Calculated properties

CaLa$_3$S$_4$ (space group Cmmm, orthorhombic) by r2SCAN => electrons per atom (filled shells, La 5d) 2.1, electrons per atom (filled shells, La 4f) 0.2, band centre from the Fermi level (filled shells, La 4f) -2.73 eV, electrons per atom (filled shells, S 3p) 4.7, band centre from the Fermi level (filled shells, S 3p) -4.60 eV
YMg$_4$Pt$_5$ (space group P4/mmm, tetragonal) by r2SCAN => electrons per atom (filled shells, Y 4d) 2.2, band centre from the Fermi level (filled shells, Y 4d) -3.28 eV, electrons per atom (filled shells, Pt 5d) 9.3, band centre from the Fermi level (filled shells, Pt 5d) -3.31 eV